DFT results

compound, space group, case, method, theoretical largest Eg near the Fermi energy [eV], theoretical HOMO-LUMO energy gap ΔEHL [eV]
K3YB2O6, Pnnm, -, DD-RSH-CAM, 7.349, 7.349
Hf1 O6 Ti2, Cm, "neutral O_i center, 36-atom simulation cell", DFT-LDA, 2.061, 2.061